Calculated properties

N2O* → N2* + O* on Ir(111) precovered with 7.8 Cl/nm², A = 1.03 nm²; RPBE//rev-vdW-DF2 (remark: not checked against measurements; the layer rearranges into a higher form than its reference, and a lower one may exist; the search may have missed a lower arrangement of the layer); ΔE of reaction with adsorbates at infinite separation: -0.45 eV
clean amorphous Al2O3 surface, ligand transfer O* + Hacnac → O-H* + acnac* (acnac = 4-iminopent-2-en-2-olate), which hands acnac to a top Al atom (originally bonded to 3 O), cell area 1.11 nm²; r2SCAN+rVV10 (remark: one patch of a glass that a learned potential made); zero-point vibrational energy correction to the barrier from the adsorbed state: -0.14 eV; zero-point contribution to the energy of the transition state above the separated reactants: -0.08 eV; zero-point correction to the adsorption energy before reaction: 0.05 eV; zero-point contribution to the reaction energy, referenced to the separated reactants and taken to the product: 0.04 eV
Ta-for-Al substitution at the coincidence-site-lattice interface of RuAl(110) with O-terminated α-quartz SiO2(0001), solute occupying the most compressed Al site, one per 1.26 nm², surface cells matched 10:6, rotated by 0°, SiO2 strained 1.1% and -1%; r2SCAN (remark: not checked against measurements; an idealized interface, with no sites tried inside the SiO2; the partner has distorted; may not be fully relaxed; the host has moments that may be an artifact; the interface was relaxed in a higher electronic state); E_seg relative to a substitutional site in bulk RuAl (negative if bound): 0.61 eV
one Ni adatom on the Mo(110) surface biaxially compressed by 3%; PBEsol (remark: the same calculation in r2SCAN+rVV10 missed its lab check on metal adatoms); adatom adsorption energy E_ads (gas-phase atom as zero, negative if bound): -5.210 eV
decomposition of MoCl5* to MoCl4* + Cl* over silicon-terminated tetragonal MoSi2(112) with preadsorbed iodine (5.6 atoms/nm²), A = 1.24 nm²; r2SCAN+rVV10//rev-vdW-DF2 (remark: the same calculation in rev-vdW-DF2 missed its lab check on clean surfaces' barriers; the surface itself rearranges; the layer rearranges into a higher form than its reference, and a lower one may exist; the search may have missed a lower arrangement of the layer); activation energy from the adsorbed reactant: 0.23 eV; reverse activation barrier from the separately adsorbed products: 0.33 eV
fluorinated wurtzite ZnO(10-10) (F coverage 11.9 nm⁻²), surface O atom (bonded to 4 Zn; 1.5 Å below the adsorbate-free surface's top heavy atom) beside reacted SiHCl3 (split into Cl2HSi (on O) and Cl (on Zn)), surface coverage 0.75 nm⁻²; r2SCAN on r2SCAN+rVV10 geometries (remark: the surface is metastable, as it has a lower form; other products may be lower); atoms-in-molecules (AIM) charge on O in the ground state: -1.25 e; QTAIM charge of O in the presence of the core hole, including the hole's charge: -0.79 e
amorphous In-Ga mixed oxide with a molar In-to-Ga ratio of 2:1, O atom (bonded to 2 In and 1 Ga; 3.65 Å from the defect) at an O vacancy (charge 0; the missing O was bonded to 2 In and 1 Ga; nearest metals In at 1.9 Å, In at 2.1 Å, Ga at 2.2 Å, In at 3.6 Å and In at 3.6 Å); LAK on r2SCAN geometries (remark: such values missed their lab check; a learned potential made the glass; it may ionize in a larger cell); NQCC C_Q for ¹⁷O: 4.11 MHz
a Si vacancy near the interface of HfO2 on Si(001), 1.6 Å into the Si from interface 2, the lower (001) face of Si against HfO2, at a site bonded to 4 Si; HSE06 (remark: one site in one model; a nearby site is lower; a lower state of another sort isn't counted; the defect moves or rebonds away from this site; includes a wider rearrangement of the stack; not converged with the cell's size; a charge may be bound only by the small cell; this method missed its lab check); effective correlation energy U for defect charge q = 0: -1.05 eV
anatase TiO2 (space group I41/amd), Mn on Ti's site, net spin 4 μB at charge -1 and 5 μB at charge -2; HISS (remark: the host also self-traps holes; such values missed their lab check); Eem^vert (h⁺ capture, initial q = -2): 2.12 eV
wurtzite aluminum nitride, substitutional yttrium impurity at the aluminum site next to an aluminum vacancy, charge 0, spin 3/2, about Cs symmetry, nucleus: Al with 4 N at 1.87 to 1.88 Å, 1.88 Å from the atom with the most spin, mean of 2 alike; HSE06; N↑ − N↓ in the atom's Voronoi cell: 0.001 electrons; integrated s spin density inside the atomic PAW sphere: -0.003 electrons; PAW-sphere p spin population of the atom: -0.005 electrons; Nd↑ − Nd↓ in the atom's PAW sphere: 0.005 electrons
amorphous InGaZnO4 quenched at 3 K/ps, O atom (bonded to 2 Ga and 1 Zn; 2.92 Å from the defect) at an O vacancy (charge 0; the missing O was bonded to 1 In, 1 Ga and 1 Zn; nearest metals Ga at 1.6 Å, Zn at 1.6 Å, In at 1.9 Å, Ga at 3.5 Å and Ga at 3.6 Å); r2SCAN (remark: not checked against measurements; a learned potential made the glass; with the core hole its sign may differ); initial-state contribution to the O 1s binding energy shift from the average over O atoms in the defect-free film: -0.02 eV; O 1s binding energy shift without final-state effects, relative to the same atom in the absence of the defect: -0.13 eV
amorphous InGaZnO_x (In/Ga/Zn molar ratio 3/2/1), O atom (bonded to 3 In and 1 Ga; 3.40 Å from the defect) at interstitial H (charge +1; as a hydroxyl; nearest metals Ga at 2.4 Å, Ga at 2.6 Å, Ga at 2.6 Å, In at 2.6 Å and In at 2.9 Å); r2SCAN (remark: not checked against measurements; a learned potential made the glass; without the cell's charged background, about 0.2 eV higher per unit of positive charge; with the core hole its sign may differ); initial-state contribution to the O 1s binding energy shift from the average over O atoms in the defect-free film: 0.11 eV; O 1s binding energy shift without final-state effects, relative to the same atom in the absence of the defect: 0.21 eV
TiCpCl3 adsorbed on Si/Ti-terminated Ti5Si3(0001); detailed balance with unit sticking on r2SCAN+rVV10//rev-vdW-DF2 (remark: the same calculation in rev-vdW-DF2 missed its lab check on binding energies; run without spin, with rev-vdW-DF2's change with spin added; the program warned about an electronic state); log10 of the desorption rate constant in s⁻¹ at 200 °C: -9.5; log10 of the desorption rate constant in s⁻¹ at 300 °C: -4.7; log10 of the desorption rate constant in s⁻¹ at 400 °C: -1.4
wurtzite Al0.67Sc0.33N(0001) film sandwiched between Ti-terminated TiN(111) electrodes under short-circuit conditions, 8 cation planes thick, ordered alloy with zigzag chains of the rarer cation, rock-salt TiN strained to fit the film, abrupt single-domain model, with Pt in place of the metal of the electrode's first plane at its top interface, polarized away from the top interface, at the interface that the polarization points away from; r2SCAN+rVV10 (remark: not checked against measurements; the electrode is strained by up to 5.6%; an electrode reconstructed); surface density of contacts between the film's N and the electrode's Pt: 14.5 per nm²; smallest interatomic separation between film-side N and electrode-side Pt: 2.09 Å; mean separation of film N and electrode Pt atoms in contact across the interface: 2.19 Å; surface density of contacts between the film's Sc and the electrode's Pt: 14.5 per nm²; smallest interatomic separation between film-side Sc and electrode-side Pt: 2.63 Å; mean separation of film Sc and electrode Pt atoms in contact across the interface: 3.16 Å
single Re adatom on the Cu(100) surface; transition-state theory on RPBE with r2SCAN+rVV10's prefactor (remark: the same calculation in r2SCAN+rVV10 missed its lab check on barriers; functionals disagree on its spin); single-path hopping rate in the most favourable direction at 25 °C: 4.7 s⁻¹; single-path hopping rate in the most favourable direction at 100 °C: 1100 s⁻¹; single-path hopping rate in the most favourable direction at 250 °C: 510000 s⁻¹; single-path hopping rate in the most favourable direction at 400 °C: 1.6e+07 s⁻¹
amorphous InGaZnO_x (In/Ga/Zn molar ratio 2/1/1), O atom (neighbours Ga at 1.80 Å (which has 4 O), Ga at 1.89 Å (5 O), In at 2.13 Å (6 O); 3.46 Å from the defect) at an O vacancy holding one H (charge +1; as H on metal; the missing O was bonded to 1 In, 2 Ga and 1 Zn; nearest metals Ga at 1.8 Å, Zn at 1.8 Å, In at 2.2 Å, Ga at 2.9 Å and In at 3.7 Å); HSE06 on r2SCAN geometries (remark: such values missed their lab check; a learned potential made the glass); NQCC C_Q for ¹⁷O: 4.63 MHz; asymmetry parameter η of the electric field gradient tensor: 0.57
β-phase Si3N4 (10-10) surface with areal densities of 4.5 NH2/nm² and 4.5 NH/nm², band of the symmetric N-H stretch of weakly hydrogen-bonded NH2 bonded to Si (one mode per cell) at the reacting site after the step N-H* + HfCl4 → N-HfCl3* + HCl, simulation cell of 1.3 nm²; rev-vdW-DF2 (remark: the product may have lower forms); bond length averaged over the stretching bonds: 1.028 Å
gaseous SiMe3(StBu), name: (tert-butanethiolato)trimethylsilane; binary-encounter-Bethe (BEB) theory on G0W0 levels//ωB97X-D3(BJ) (remark: not checked against measurements); total electron impact ionisation cross-section at 70 eV: 29.2 Å²; total electron impact ionisation cross-section at 100 eV: 27.9 Å²; total electron impact ionisation cross-section at 200 eV: 21.5 Å²; total electron impact ionisation cross-section at 500 eV: 12.3 Å²; total electron impact ionisation cross-section at 1000 eV: 7.36 Å²
H elimination from adsorbed H2O to adsorbed OH on Si-terminated PtSi(011) (lattice axes b < a < c) carrying 7.6 O/nm², A = 1.58 nm²; harmonic transition-state theory on r2SCAN+rVV10//rev-vdW-DF2 (remark: the same calculation in rev-vdW-DF2 missed its lab check on clean surfaces' barriers; the surface itself rearranges; the layer rearranges into a lower form than its reference; the layer has a lower arrangement that the search missed; counts from the reactant's rearranged layer; may include a further rebuilding of the surface; may be too fast, as any rise to the separated fragments isn't counted); lg(k_fwd/s⁻¹) at 200 °C: 7.6; lg(k_fwd/s⁻¹) at 300 °C: 8.6; lg(k_fwd/s⁻¹) at 400 °C: 9.3
reaction Rh(acac)(cod)* → Rh(CH3C(O)CHC(CH2)O)(cod)* + H* on Rh(100), acac: acetylacetonate, cod: 1,5-cyclooctadiene; r2SCAN+rVV10//rev-vdW-DF2 (remark: this method puts whole depositions too far uphill; a bond is so stretched that an adsorbate may be little more than its pieces); ΔE of reaction with adsorbates at infinite separation: -0.35 eV
amorphous Ga2O3, Ga atom (with a share of the trapped electrons; neighbours O at 1.89, 1.98 and 2.02 Å; nearest metal Ga at 2.52 Å; 1.69 Å from the defect) at an O vacancy (charge 0; the missing O was bonded to 3 Ga; nearest metals Ga at 1.4 Å, Ga at 1.7 Å, Ga at 2.3 Å, Ga at 3.3 Å and Ga at 3.4 Å); r2SCAN (remark: a learned potential made the glass; includes a lasting rearrangement of the glass); s-electron gain inside the atomic sphere vs. the same atom with no defect: 0.14
amorphous SiC:H with a hydrogen content of 42 at.% (simulation cell Si40C44H60), reaction Si-CH3 + H2S → Si-SH + CH4 of one molecule with one Si-CH3 bond, lowest-lying among such bonds considered; PBE0-D3(BJ) on r2SCAN+rVV10 geometries (remark: barely checked against measurements; the glass is a bond-switching model; probably about 0.2 eV too low, to judge by coupled cluster on molecules); transition-state energy relative to the gas-phase molecule and pristine glass: 1.83 eV
oxygen vacancy near the Si4O5N2/Si(001) interface, 0.3 Å into the amorphous Si4O5N2 from interface 1, total charge 0, reaction: Si-Si + H2S → Si-SH + H-Si; r2SCAN+rVV10 (remark: one path at one site in one model; not checked against measurements); ETS − EIS: 2.16 eV; backward barrier: 2.19 eV; reaction energy: -0.03 eV
the reactant complex of the gas-phase abstraction Ir(EtCp)(CO)2 + OH → Ir(cyclo[C(CHCH3)CHCHCHCH])(CO)2 + H2O, doublet; ωB97X-D3(BJ); C–H distance (bond broken in the reaction): 1.10 Å; MBO(C–H) for the bond broken during the reaction: 0.92; separation of the oxygen and hydrogen atoms between which the reaction forms a bond: 2.35 Å; Mayer bond order (MBO) of the O–H bond created during the reaction: 0.00
aqueous Si-Ge scission with HF2⁻ as the etching species (Si(OH)F2-GeH3 cluster for SiGe), 3 added explicit waters, c(etchant) = 1 mol/L, along the associative path; ωB97M-V/C-PCM//B3LYP-D4 (remark: this method missed its lab check; in ωB97M-V/SMD it lies below a neighboring minimum, so is no barrier from that side); Gibbs free energy of the fourth transition state (H transfer) relative to the separated reactants at 25 °C: 4.0 kJ mol⁻¹; free energy of the fifth transition state (hydrogen transfer) with respect to the isolated reactants at 25 °C: -2.2 kJ mol⁻¹
Si-site vacancy close to the interface of a HfO2/SiO2 bilayer on Si(110), 0.6 Å into the Si from interface 4, the lower (110) face of Si against SiO2, at a site bonded to 1 O + 3 Si, Fermi level at the VBM of Si, against Si; HISS (remark: one site in one model; includes a wider rearrangement of the stack; not checked against measurements); E_form(q = -1): 5.06 eV
GaF2 + GeH3F abstraction channel of the gas-phase GaF3 + GeH3 reaction; ωB97M-V//ωB97X-D3(BJ); ratio of the Eckart tunneling-corrected to the uncorrected rate constant for the highest TS at 100 °C: 1; ratio of the Eckart tunneling-corrected to the uncorrected rate constant for the highest TS at 200 °C: 1; ratio of the Eckart tunneling-corrected to the uncorrected rate constant for the highest TS at 300 °C: 1; ratio of the Eckart tunneling-corrected to the uncorrected rate constant for the highest TS at 400 °C: 1
hexagonal boron nitride, substitutional carbon impurity at the nitrogen site next to a substitutional carbon impurity at the nitrogen site, at the measured lattice, charge -1, spin 1/2, about C2v symmetry, nucleus: B with 2 N at 1.45 to 1.46 Å and 1 C at 1.48 Å, 1.48 Å from the atom with the most spin, mean of 2 alike; HSE06 (remark: in a test radical the isotropic part was over 25% off the all-electron value); A(¹¹B) principal value (smallest in magnitude): -7.05 MHz; intermediate-magnitude principal value of the ¹¹B hyperfine tensor: -10.4 MHz; largest-magnitude principal value of A(¹¹B): -14.4 MHz; core contribution to A_iso(¹¹B): -2.03 MHz
barium-doped ZrO2 in the polar Pca2_1 phase, Ba on 6.25% of cation sites with compensating V_O on 3.12% of O sites, polar-phase (111) in-plane lattice, ε∥ = +2%, this phase in its lowest-energy epitaxial orientation, single quasirandom Zr30Ba2O62 supercell; PBEsol (remark: not checked against measurements; the best-oriented polar phase is strongly distorted); pseudocubic lattice parameter, shortest axis: 5.098 Å; intermediate pseudocubic lattice parameter: 5.172 Å; length of the longest pseudocubic cell edge: 5.283 Å
Pt2Al3 (space group #164), free-standing [2-1-10] nanowire (d = 0.76 nm), 12-atom Al7Pt5 repeat unit; r2SCAN; proportion of bulk bonds up to 3.09 Å long missing from the unrelaxed as-cut structure: 33 %; undercoordinated atom fraction (as cut, before relaxation): 83 %
tin disulfide (space group #164), 1T, shear along [-1100] on (0001), with the other stress components fully relaxed; optB88-vdW (remark: the same calculation in r2SCAN+rVV10 missed its lab check; the indices depend on the axes' setting, which may be turned 180° about c from the usual one); theoretical shear strength at the first true-stress peak: 1.01 GPa
gaseous Hf(OMe)3(OSiMe3), name: trimethoxo(trimethylsiloxo)hafnium; binary-encounter-Bethe (BEB) theory on Hartree-Fock orbitals with an ωB97M-V threshold (remark: not checked against measurements); maximum total ionisation cross section by electron impact: 29.6 Å²; electron energy E_max at peak ionization cross section: 80 eV